SrCu3 [R-3m] | vdW-DF-cx | E_f -0.04 eV atom⁻¹
Y3ZnGa3Ge2 [P31m], neutral yttrium vacancy, 27 atoms per supercell | GGA-PBEsol | density of electronic states g(E) within roughly 0.4 eV on either side of the Fermi level 0.377 states/eV per atom
CaPdGa2Ge [I4mm], (100)-oriented surface, 4.1 Å slab | PBEsol+SOC | work function Φ 3.69 eV
Fe3Al2Si [P-3m1], zinc dopant on a silicon site, 1 in every 9 substituted | r²SCAN (remark: doubtful) | length of lattice vector a 4.007 Å | c lattice constant 4.916 Å | mean dopant-site bond length (CN = 8) 2.537 Å | volume change per atom 3.456 %
Nb5Mo3 [P4/mmm], (110)-oriented surface, 9.1 Å slab | r2SCAN+D3(BJ)-ATM (remark: doubtful: it includes the strain energy of another functional's geometry) | E_surf 2.83 J/m^2
cinnabar (HgS) [P3221], carbon dopant on a sulfur site, 1 in every 12 substituted | CAM-B3LYP | calculated HOMO-LUMO gap 4.107 eV
V3Sn5Ge [C2] | GGA-PBEsol | energy of mixing ΔE_mix (reference states: VGe2 and VSn2, both in space group P6222) 31.02 meV atom⁻¹ | isotropic Poisson ratio (VRH) 0.257 | polycrystalline longitudinal sound velocity 4.903 km/s | transverse wave speed c_T in a polycrystalline solid 2.805 km/s | elastic Debye temperature θ_D 352.1 K
Sc3Ga3Al2N8 [P-4], neutral lithium interstitial, 32 atoms per supercell, pure elements as reference | r²SCAN | E_f 1.52 eV
Ba4SrTe5 [R-3m], arsenic dopant on a tellurium site (site 2 of 3), 1 in every 20 substituted | HSE (remark: doubtful: the run may have ended in a false, metastable or unconverged electronic or spin state) | calculated widest DOS gap near the Fermi level E_F 1.605 eV | calculated HOMO-LUMO gap 0.000 eV | max. atomic spin moment m_s 0.696 μ_B
SrCaNI [P-6m2], neutral iodine vacancy (next to 6 Sr), 32 atoms per supercell, pure elements as reference | SCAN (remark: doubtful: it includes the strain energy of another functional's geometry) | E_f 3.59 eV
La2PtPd3Al4 [P-4m2] | HSE | density of electronic states g(E) within roughly 0.4 eV on either side of the Fermi level 0.606 states/eV per atom
GaAlBN3 [Cmc21], neutral nitrogen vacancy (site 1 of 3), 24 atoms per supercell, pure elements as reference | r²SCAN | E_f 4.98 eV
AuSb [Fm-3m], (110)-oriented surface, 6.0 Å slab | HSE12s | density of electronic states g(E) within roughly 0.2 eV on either side of the Fermi level 0.484 states/eV per atom
Nb14ZnSn [P4/mmm], zirconium dopant on a niobium site (site 1 of 5), 1 in every 28 substituted | N12 | density of electronic states g(E) within roughly 0.4 eV on either side of the Fermi level 1.114 states/eV per atom
MgLa2VO6 [R-3], (11-20)-oriented surface, 11.1 Å slab | PET-OMat-S (machine-learned potential) | E_surf 0.91 J/m^2
MnNiSe2O8 [P-3m1], neutral manganese on the selenium site, 36 atoms per supercell | SCAN+rVV10 (remark: not the ground state) | M_tot per cell 22 μ_B | max. atomic spin moment m_s 4.546 μ_B